We ran rev-vdW-DF2 on BH2OC(CH3)(CHC(CH3)(O)) on Mo(110) and found that its shortest adsorbate-to-substrate B–Mo bond distance is 2.32 angstrom, its shortest adsorbate-to-substrate H–Mo bond distance is 1.97 angstrom, its shortest adsorbate-to-substrate O–Mo bond distance is 1.99 angstrom, its shortest adsorbate-to-substrate C–Mo bond distance is 2.23 angstrom, its d(B–H) in the adsorbate is 1.28 angstrom and its d(B–O) in the adsorbate is 1.47 angstrom.